Calculated properties

We ran ωB97M-V//r2SCAN+rVV10 on the reaction Al(dmae)* + F* + Hdmae(g) → Al(dmae)2* + HF(g) (dmae = 2-dimethylaminoethoxide) at a top Al atom (originally bonded to 3 F and 3 O) on fluorinated α-Al2O3 (0001) surface with an F coverage of 10.2 nm⁻² (reconstructed surface, 1.37 nm² cell) (remark: not checked against measurements; the surface has many rebuilt forms, and lower ones may exist) and found that its reaction energy of the ligand's uptake is -0.68 eV. We ran ωB97M-V//r2SCAN+rVV10 on the reaction Hf(acac)* + F* + Hacac(g) → Hf(acac)2* + HF(g) at a top Hf atom (originally bonded to 6 F; already out on the surface, 6.3 Å from its lattice site) on fluorinated monoclinic HfO2(-111) surface at a F coverage of 18.3 nm⁻² (reconstructed surface, 1.31 nm² cell) (remark: not checked against measurements; the surface has many rebuilt forms, and lower ones may exist; the surface is metastable, as it has a lower form) and found that its reaction energy of the ligand's uptake is -0.89 eV. We ran RPBE//r2SCAN+rVV10 on the reaction Sc(NMe2)2* + F* + HNMe2(g) → Sc(NMe2)3* + HF(g) at a top Sc atom (originally bonded to 5 F) on 5-coordinated surface site of ScF3 (100) (cell area 1.62 nm²) (remark: not checked against measurements; a state may be metastable; includes a rearrangement of the surface) and found that its reaction energy of the ligand's uptake is 1.83 eV. We ran r2SCAN+rVV10 on the reaction YBr* + F* + SiBr4(g) → YBr2* + SiFBr3(g) at a top Y atom (originally bonded to 8 F) on (010) YF3 surface (cell area 1.66 nm²) (remark: not checked against measurements) and found that its reaction energy of the ligand's uptake is -0.49 eV. We ran r2SCAN+rVV10 on the reaction Sn(C2H5)3* + F* + Zn(C2H5)2(g) → Sn(C2H5)4* + ZnF(C2H5)(g) at a top Sn atom (originally bonded to 6 F) on (001) SnF4 surface (cell area 1.65 nm²) (remark: not checked against measurements; a ligand is more a radical than an anion; a state is an ion pair, not a neutral adsorbed molecule; a state may be metastable; its electronic state is in doubt) and found that its reaction energy of the ligand's uptake is 1.61 eV. When the reaction Ba* + F* + SiCl4(g) → BaCl* + SiFCl3(g) at a top Ba atom (originally bonded to 7 F) on (111) BaF2 surface (cell area 1.48 nm²) is calculated with r2SCAN+rVV10 (remark: not checked against measurements), the reaction energy of the ligand's uptake is -0.83 eV. We ran HSE06-D3(BJ)//r2SCAN+rVV10 on the reaction Zr* + F* + HBr(g) → ZrBr* + HF(g) at a top Zr atom (originally bonded to 6 F) on ZrF4 in the amorphous phase (cell area 1.39 nm²) (remark: not checked against measurements; one site of one small amorphous model) and found that its reaction energy of the ligand's uptake is 0.15 eV. When the reaction Fe* + F* + SiCl4(g) → FeCl* + SiFCl3(g) at a top Fe atom (originally bonded to 5 F) on 5-coordinated surface site of FeF3 (01-12) (cell area 1.33 nm²) is calculated with r2SCAN+rVV10 (remark: not checked against measurements; a state may be metastable), the reaction energy of the ligand's uptake is -0.64 eV. We ran RPBE//r2SCAN+rVV10 on the reaction Ni(tfac)* + Htfac(g) → Ni(tfac)2* + 0.5 H2(g) (tfac = trifluoroacetylacetonate) at the added Ni atom (originally bonded to 3 Ni) on (111) surface of nickel with one adatom (cell area 1.30 nm²) (remark: not checked against measurements; crowded by its periodic images) and found that its reaction energy of the ligand's uptake is 1.04 eV. We ran r2SCAN+rVV10 on the reaction LaBr* + Cl* + HBr(g) → LaBr2* + HCl(g) at a top La atom (originally bonded to 8 Cl) on (10-10) LaCl3 surface (cell area 1.96 nm²) (remark: not checked against measurements) and found that its reaction energy of the ligand's uptake is -0.09 eV. We ran RPBE//r2SCAN+rVV10 on the reaction Ga(C2H5)2* + F* + Zn(C2H5)2(g) → Ga(C2H5)3* + ZnF(C2H5)(g) at a top Ga atom (originally bonded to 6 F) on GaF3(01-12) (6-fold coordinated site) (cell area 2.01 nm²) (remark: not checked against measurements; a state may be metastable) and found that its reaction energy of the ligand's uptake is 0.35 eV. When the reaction Hf(C2H5)3* + F* + C2H6(g) → Hf(C2H5)4* + HF(g) at a top Hf atom (originally bonded to 6 F) on amorphous HfF4 (1.39 nm² cell) is calculated with RPBE//r2SCAN+rVV10 (remark: not checked against measurements; one site of one small amorphous model), the reaction energy of the ligand's uptake is 2.43 eV. When the reaction HfI3* + F* + HI(g) → HfI4* + HF(g) at the added Hf atom (originally bonded to 6 F) on (100) surface of HfF4 with one extra HfF4 unit (cell area 1.52 nm²) is calculated with HSE06-D3(BJ)//r2SCAN+rVV10 (remark: not checked against measurements), the reaction energy of the ligand's uptake is 0.45 eV. When the reaction Si(SCH3)3* + CH3SH(g) → Si(SCH3)4* + H* (on O) at a top Si atom (originally bonded to 4 O) on amorphous SiO2 with 1.4 free OH per nm² (1.45 nm² cell) is calculated with HSE06-D3(BJ)//r2SCAN+rVV10 (remark: not checked against measurements; a state is an ion pair, not a neutral adsorbed molecule; a state may be metastable; one patch of a glass that a learned potential made; the site is in a strained three-membered ring; the surface is metastable, as it has a lower form), the reaction energy of the ligand's uptake is -0.06 eV. When the reaction Ti* + F* + H2(g) → TiH* + HF(g) at a top Ti atom (originally bonded to 4 O and 2 F) on anatase TiO2(101) fluorinated to 10.3 F per nm² (cell area 1.16 nm²) is calculated with rev-vdW-DF2//r2SCAN+rVV10 (remark: not checked against measurements; a state may be metastable), the reaction energy of the ligand's uptake is 1.76 eV. We ran r2SCAN+rVV10 on the reaction MgCl2* + CH3CN(g) → MgCl2(CH3CN)* at a top Mg atom (originally bonded to 5 O) on adsorbate-free MgO(100) (cell area 1.41 nm²) (remark: not checked against measurements; a state may be metastable) and found that its reaction energy of the ligand's uptake is -0.44 eV.